First-principles data

When tetragonal Rb2SCl4 (space group I4/mmm, no. 139) is calculated with DFT (PBEsol), the formation energy is -1.25 eV per atom.

When Sr3Ga (space group P4/mmm) is calculated with DFT (r2SCAN), the formation energy is -0.21 eV per atom.

When LaNi2In (space group P63/mmc) is calculated with DFT (r2SCAN), the formation energy is -0.38 eV per atom.

We ran DFT (PBEsol) on orthorhombic AgW2 (space group Fmmm, no. 69) and found that its formation energy is 0.42 eV per atom.